Calculated properties

r2SCAN meta-GGA gives Ir2In5 (space group P6_3/mmc) a volume of 20.1 Å³ per atom. r2SCAN+rVV10 predicts that the (11-20) surface of Ba4Nb2WO12 (space group R3m) (remark: a learned potential puts a cut that couldn't be used 0.38 J/m² lower) has a semilocal electron affinity of 3.47 eV and a semilocal ionisation energy of 6.68 eV.